First-principles data

Q: What does PBEsol on HSE06 geometries give for a defect pair of substitutional gold and substitutional nitrogen in diamond cubic Si in No. 227 (charge -1, spin 1/2, about Cs symmetry, nucleus: Si with 4 Si at 2.36 to 2.37 Å, 5.9 Å from the atom with the most spin, mean of 2 alike) (remark: the isotropic part lacks core polarization)?
A: The Fermi-contact hyperfine coupling a for silicon-29 is -32.3 MHz and the A$_{dip}$(²⁹Si) (A∥ = A$_{iso}$ + 2A_dip) is -3.65 MHz.